Simulation summary

N substituting for O at the 180° domain wall on (010) in ferroelectric orthorhombic (Pca2_1) Hf$_{0.5}$Zr$_{0.5}$O$_2$, with the tetragonal pattern kept and the polar layers in register, cations ordered in planes that alternate along c, at -2% biaxial strain across the polar axis, charge -1, defect at (0.25, 0.75, 0.25) of the non-polar parent's cell, 3-fold O site, one defect per 53 Å² of wall / r2SCAN on r2SCAN+rVV10 geometries (remark: not checked against measurements; the periodic cell distorts the wall's potential step; uncorrected for its images' field, which can attract the wall) / absolute energy difference between the two domains: 0.055 eV
otherwise H-terminated Si(110), reaction Al(CH3)3(g) → Al(CH3)2* + CH3* (dissociative adsorption) at two bonded surface atoms (bare Si and bare Si), A = 1.25 nm² per surface cell / RPBE//r2SCAN+rVV10 (remark: not checked against measurements) / adsorption energy before reaction (negative if bound): -0.03 eV / ΔE$_{rxn}$ from the separated reactants to the product: -1.62 eV
P-for-Ni substitution at the Σ7 (321)[$\bar{1}$11] STGB of CsCl-type NiAl, solute coverage of one atom per 0.92 nm² / DFT (PBEsol) (remark: not checked against measurements) / min E$_{seg}$ vs. substitutional solute in bulk NiAl (E$_{seg}$ < 0: segregation favored): -1.49 eV
Ge–H bond scission by HF(aq) in the Ge(SiH$_3$)$_3$–H cluster model of SiGe, direct mechanism with no adduct intermediate, 3 additional explicit waters, etchant concentration 1 mol/L / ωB97M-V/SMD//B3LYP-D4 (remark: this method missed its lab check; the change with temperature is unreliable; ωB97M-V's barriers for Ge and SiGe are far above those from measured etch rates) / ΔG‡ at 80 °C (maximum rise in G from the reactants or any prior minimum): 157.4 kJ/mol / log10 of the reaction rate per bond in 1/s from the Eyring equation at 80 °C with 1 M etchant: -10.4
single W atom on freestanding pristine monolayer 1H-WS$_2$, saddle-point geometry for through-sheet diffusion / r2SCAN+rVV10 / magnitude of z relative to the sheet midplane: 0.39 Å / Bader charge on the W atom: 0.98 e / atomic moment of tungsten by Hirshfeld analysis: 0.00 μ_B / total magnetization: 0 μ_B / r$_{min}$(W–S): 2.25 Å / shortest W-W distance: 2.43 Å
EtCOOH adsorbed on bare TiN(100), coverage 0.86 per nm², intact / r2SCAN+rVV10 (remark: at best metastable, as a reacted form is lower in r2SCAN+rVV10) / net charge of the adsorbed species by Bader partitioning: -0.11 e / ΔWF on adsorption: -0.40 eV
bcc Mo(001)/Mo(001) interface with 28.5 × 10¹⁴ O atoms/cm² between the two sides, bottom-to-top order, close-packed directions parallel / PBEsol + Landauer transport (remark: the same calculation in r2SCAN missed its lab check on sharp joins of pure metals; an idealized interface; a lower structure may exist) / specific resistance for spin-up electrons: 15.4 fΩ m² / spin-down resistance-area product: 14.2 fΩ m²
low-density a-InGaZnO$_4$ model with ρ = 5.24 g·cm⁻³, O atom (bonded to 2 Ga and 1 Zn; to 2 Ga and 2 Zn without the defect; 2.93 Å from the defect) at interstitial H (charge +1; as a hydroxyl; nearest metals Zn at 2.6 Å, Zn at 2.6 Å, In at 2.8 Å, In at 2.9 Å and Ga at 3.2 Å) / LAK on r2SCAN geometries (remark: such values missed their lab check; a learned potential made the glass) / C_Q(¹⁷O): 5.36 MHz